Computed values

[BLYP] Ga₈AsN₇ (Fm-3m, no. 225) (remark: doubtful: it includes the strain energy of another functional's geometry): enthalpy of mixing ΔH_mix from the Fm-3m end members GaN and GaAs = 243.1 meV atom⁻¹
[PBEsol] Ga₈As₅N₃ (I4/mmm, no. 139) (remark: doubtful: the cell and its end members may not have kept one structure): enthalpy of mixing ΔH_mix from the Fm-3m end members GaN and GaAs = 400.4 meV atom⁻¹